Simulation summary

Compound	Symmetry	Case	Method	Theoretical band gap [eV]
BiSbSeTe2	-	two-dimensional (2D) nanosheet	r2SCAN	0.94
Ge4S2SeTe	I-4m2	at 2 gigapascals	LDA	0.00
lithium lutetium aluminum sulfide LiLu4AlS8	F-43m	-	optB88-vdW	1.08
CO2 (carbon dioxide)	P6422	-	PBE	6.25